crystal; space group; system; theory; remark; formation energy E_f [eV]
tetragonal strontium arsenide Sr2As; I4/mmm, no. 139; neutral vacancy on the Sr sublattice (8-fold site), As-rich case, periodic cell with 30 atoms; PET-OMat-S (machine-learned potential); -; -1.60
CaMg6Y2; P-31m; neutral Mg vacancy, 54-atom cell, from the pure elements; r2SCAN; -; 1.35
PdNi2InSb; P3m1; neutral Ni-on-Pd antisite, 30-atom cell, from the pure elements; PBEsol; -; 0.66
orthorhombic Zn3BeS2Se2; Cmm2, no. 35; neutral vacancy on the Se sublattice, relative to the pure elements, supercell of 32 atoms; LDA; doubtful: it includes the strain energy of another functional's geometry; 3.82
hexagonal caesium magnesium bromide; P63/mmc, no. 194; neutral vacancy on the Cs sublattice, relative to the pure elements, supercell of 30 atoms; r2SCAN+D3(BJ); doubtful: it includes the strain energy of another functional's geometry; 5.80
tetragonal palladium nickel selenide PdNi5Se8; I-4m2, no. 119; neutral Se-on-Ni antisite defect (6-fold site), relative to the pure elements, supercell of 28 atoms; optPBE-vdW; doubtful: it includes the strain energy of another functional's geometry; 2.53
tetragonal strontium silver copper antimonide Sr2AgCu3Sb4; P-4m2, no. 115; neutral vacancy on the Cu sublattice (5-fold site), relative to the pure elements, supercell of 30 atoms; PBEsol; -; 0.23
tetragonal Al2S2Se; I41md, no. 109; neutral Se-on-S antisite defect, relative to the pure elements, supercell of 40 atoms; AM05; doubtful: it includes the strain energy of another functional's geometry; 0.33
hexagonal Ni7Cu2 intermetallic; P-62m, no. 189; neutral vacancy on the Ni sublattice (13-fold site), Cu-rich case, periodic cell with 27 atoms; PBEsol; -; 1.65
orthorhombic ordered Si0.5Ge0.2Sn0.3; Imm2, no. 44; neutral vacancy on the Ge sublattice (next to 4 Sn), relative to the pure elements, supercell of 30 atoms; PBEsol; -; 1.15
monoclinic aluminum(III) oxide; Cm, no. 8; neutral vacancy on the O sublattice (3-fold site), O-rich case, periodic cell with 30 atoms; PBEsol; -; 6.69
InAl4AsSb4; R3m; neutral Sb vacancy (site 2 of 4), 70-atom cell, from the pure elements; optB88-vdW; doubtful: it includes the strain energy of another functional's geometry; 2.06